Calculated properties

ωB97M-V//PBE0-D3(BJ) run on the gas-phase reaction [GaCl2(OAc)]2 → 2 GaCl2(OAc) (remark: not checked against measurements) finished: reaction Gibbs energy, Δ_rG, at T = 298 K and p = 1 bar = 52 kJ/mol, reaction Gibbs energy, Δ_rG, at T = 500 K and p = 1 bar = 10 kJ/mol, reaction Gibbs energy, Δ_rG, at T = 700 K and p = 1 bar = -31 kJ/mol